Simulation summary

crystal & case & method & remark & result \\
\hline
clean TiN(100) surface & MoCl5 adsorbed on a full inhibitor layer of hexanethiol (bound by HexSH → C6H13S* + ½ H2; 5.6 per nm²), less one molecule per cell,, simulation cell cross-section 1.78 nm² & transition-state theory on optB88-vdW//r²SCAN+rVV10 & not checked against measurements; the adsorbed precursor is ionized, so this holds only at about one per cell; with estimated vibrations & Arrhenius desorption activation energy of the intact molecule at 400 °C 1.10 eV; log10 of the rate coefficient for molecular desorption in s⁻¹ at 250 °C 6.2; log10 of the rate coefficient for molecular desorption in s⁻¹ at 400 °C 8.6; log10 of the rate coefficient for molecular desorption in s⁻¹ at 550 °C 10.1 \\
an isolated pair of neutral Na and Ge atoms & lowest electronic state found, head-on collision, by centre-of-mass energy & scalar-relativistic ωB97M-V & not checked against measurements & distance of closest approach at 1000 eV 0.4435 Å; distance of closest approach at 3000 eV 0.2922 Å \\
gaseous TiCl2(NH3)⁻ & doublet, anion of: amminedichlorotitanium & PBE0-D3(BJ)//ωB97X-D3(BJ) & a ground state's spin is unsure & quartet-state electronic energy with respect to the doublet state 0.08 eV \\
the gas-phase reaction SiMe3(OiPr) → SiHMe3 + Me2CO & - & transition-state theory on ωB97M(2)//PBE0-D3(BJ) & not checked against measurements & log10 of the high-pressure-limit unimolecular rate constant k∞ in s⁻¹ at 200 °C -19.8; log10 of the high-pressure-limit unimolecular rate constant k∞ in s⁻¹ at 300 °C -14.1; log10 of the high-pressure-limit unimolecular rate constant k∞ in s⁻¹ at 400 °C -10.0 \\
dissociation of adsorbed Si$_3$H$_8$ into adsorbed SiH$_3$SiH$_2$ and SiH$_3$ on the Si-terminated (112) surface of tetragonal WSi$_2$ & - & harmonic transition-state theory on optB88-vdW//rev-vdW-DF2 & the same calculation in rev-vdW-DF2 missed its lab check on barriers & log10 of the forward rate constant in s⁻¹ at 200 °C 5.7; log10 of the forward rate constant in s⁻¹ at 300 °C 6.8; log10 of the forward rate constant in s⁻¹ at 400 °C 7.5; 300 °C reverse rate constant per site at unit coverages, log10(k/s⁻¹) -5.2; log10 of the reaction probability per incident gas molecule at 300 °C -4.4 \\
gaseous Ga(allyl) & name: (allyl)gallium & CCSD(T)//ωB97X-D3(BJ) & not checked against measurements & vertical ionization energy 7.94 eV; first adiabatic ionization energy 7.35 eV \\
the reaction SiH3SiH2SiH2* → SiH3SiH2* + SiH2* on Si-terminated PtSi(011) (axes b < a < c) & - & rev-vdW-DF2 & this method missed its lab check & reaction barrier measured from the adsorbed reactant 0.59 eV \\
InGaZnO$_4$ (amorphous, low density, 5.24 g/cm³) & O vacancy (charge +1; the missing O was bonded to 1 In, 1 Ga and 1 Zn; nearest metals Ga at 1.6 Å, Zn at 2.4 Å, In at 3.3 Å, Zn at 3.3 Å and Zn at 3.4 Å) & LAK on r²SCAN geometries & not checked against measurements; a learned potential made the glass; this form is never the stable one in HSE06 & standard deviation σ of the entire In, Ga and H hyperfine pattern in ESR 103.8 mT; RMS field spread σ$_B$ of the whole In, Ga and H EPR hyperfine pattern about its center of gravity (largest single-nucleus contribution excluded) 8.1 mT; fractional spin participation ratio in a supercell of approximately 170 atoms 0.030 \\
zinc-blende GaAs & substitutional O on the As site complexed with substitutional O on the As site, lowest-energy configuration for each charge state & r2SCAN meta-GGA & - & algebraically smallest eigenvalue of P$_{ij}$, the elastic dipole tensor, in the +2 charge state with E$_F$ at the valence-band edge (positive if the crystal expands) -18.0 eV; P$_2$ (principal elastic dipole components ordered P$_1$ ≤ P$_2$ ≤ P$_3$, positive = expansive), q = +2, E$_F$ = E$_{VBM}$ -11.4 eV; highest elastic dipole principal value for the defect with charge +2, Fermi level at the top of the valence band (expansion positive) -2.2 eV \\
amorphous 4:1:1 indium-gallium-zinc oxide & H atom (neighbours In at 1.80 Å (which has 4 O), In at 2.03 Å (4 O); nearest O at 2.66 and 2.68 Å) at an O vacancy holding one H (charge +1; as H on metal; the missing O was bonded to 4 In; nearest metals In at 2.0 Å, In at 2.1 Å, In at 2.2 Å, In at 2.8 Å and In at 3.7 Å) & HSE06 on r²SCAN geometries & such values missed their lab check, which had only other elements; a learned potential made the glass & ²H C_Q 0.052 MHz; electric-field-gradient (EFG) asymmetry η 0.37 \\
amorphous SiO$_2$ surface with an OH density of 4.1 nm⁻² & reaction O-H* + (O)2WCl3* → (O)3WCl2* + HCl (later ligand exchange; following O-H* + WCl5 → O-WCl4* + HCl and then O-H* + O-WCl4* → (O)2WCl3* + HCl; the grafted W is bonded to two O of the surface), periodic surface cell, 1.45 nm² & transition-state theory on r²SCAN+rVV10 & this method missed its lab check on barriers; may be largely strain; one patch of a glass that a learned potential made & log10(k/s⁻¹) at 100 °C -2.2; log10(k/s⁻¹) at 200 °C 0.8; log10(k/s⁻¹) at 300 °C 2.8; log10(k/s⁻¹) at 400 °C 4.2 \\
[GeF$_2$(OH)$_3$]⁻ + H$_2$O = [GeF$_2$(OH)$_4$]²⁻ + H⁺ (aqueous) & - & PBE0-D3(BJ)/SMD//B3LYP-D4 with 12 explicit outer waters & the same calculation in ωB97M-V/SMD missed its lab check; the method's mean absolute error on like measurements is 2.2 log units & ionisation constant pKa at 25 °C 10.3 \\